First-principles data

| Formula | Symmetry | Case | Method | Remark | Result |
|---|---|---|---|---|---|
| Y6BS5 | C2/m | neutral sulfur self-interstitial (S_i), 36 atoms per supercell | HSE06 hybrid DFT | - | density of states N(E) averaged over approximately E_F ± 0.4 eV 0.280 states/eV per atom |
| SrIn6Ga2 | P4/mmm | aluminum atom occupying a gallium lattice site (Al_Ga), substitution level 1/8 | HSE06 hybrid DFT | - | density of states N(E) averaged over approximately E_F ± 0.4 eV 0.387 states/eV per atom |
| δ-Sb2Te | - | selenium atom occupying a tellurium lattice site (Se_Te) (3-fold site), x_Se = 8.33% | HSE03 | doubtful | density of states N(E) averaged over approximately E_F ± 0.4 eV 0.118 states/eV per atom |
| Ti4Fe3Pd | P4/mmm | neutral palladium vacancy (V_Pd), 32 atoms per supercell | r2SCAN meta-GGA | doubtful | density of states N(E) averaged over approximately E_F ± 0.4 eV 0.731 states/eV per atom; spin polarization ratio near the Fermi energy -11.96 %; net magnetic moment of the simulation cell (spin only) 4.29 μ_B; maximum site-projected spin moment 1.889 μ_B |
| Ca2Pd9Bi | P4/mmm | - | MS-B86bl | - | density of states N(E) averaged over approximately E_F ± 0.4 eV 0.706 states/eV per atom |
| HfVN2 | P4/mmm | - | MN12-L | - | density of states N(E) averaged over approximately E_F ± 0.4 eV 0.733 states/eV per atom |
| Mo2GaC MAX phase | P63/mmc | - | r2SCAN+rVV10 | - | density of states N(E) averaged over approximately E_F ± 0.4 eV 0.547 states/eV per atom |
| Ti2Ni2Cu2InAl | P-4m2 | W substituting for Ti (14-fold site), 1 in 8 | BEEF-vdW | - | density of states N(E) averaged over approximately E_F ± 0.4 eV 0.448 states/eV per atom |
| Ti9ZnIn2 | P4/mmm | - | r2SCAN+D3(BJ)-ATM | - | density of states N(E) averaged over approximately E_F ± 0.4 eV 1.170 states/eV per atom |
| MgMo2Si2 | P4/mbm | - | HSE06 hybrid DFT | - | density of states N(E) averaged over approximately E_F ± 0.4 eV 0.084 states/eV per atom |
| A15 V3Pd | Pm-3n | - | v2-sregTM | - | density of states N(E) averaged over approximately E_F ± 0.4 eV 1.331 states/eV per atom |
| Ru2AgNi3 | Pm | - | r2SCAN meta-GGA | - | density of states N(E) averaged over approximately E_F ± 0.4 eV 0.967 states/eV per atom; spin polarization ratio near the Fermi energy -17.18 %; maximum site-projected spin moment 1.482 μ_B |
| Cu11Al | P-62m | gold atom occupying a copper lattice site (Au_Cu) (site 4 of 4), substitution level 1/33 | HISS | doubtful | density of states N(E) averaged over approximately E_F ± 0.4 eV 0.174 states/eV per atom |
| Ba3Ru2O7 | I4/mmm | neutral barium vacancy (V_Ba) (9-fold site), 24 atoms per supercell | GGA-PBEsol | - | density of states N(E) averaged over approximately E_F ± 0.4 eV 0.553 states/eV per atom; spin polarization ratio near the Fermi energy 11.85 %; maximum site-projected spin moment 1.122 μ_B |
| VPdNi4 | F-43m | zinc atom occupying a palladium lattice site (Zn_Pd), substitution level 1/4 | GGA-PBEsol | - | density of states N(E) averaged over approximately E_F ± 0.4 eV 1.029 states/eV per atom |
| V4Mo2MnFe | Pmm2 | - | PBEsol+SOC | doubtful: the average over energy may be far from the value at the Fermi level itself, and can even change the other way | density of states N(E) averaged over approximately E_F ± 0.4 eV 0.767 states/eV per atom |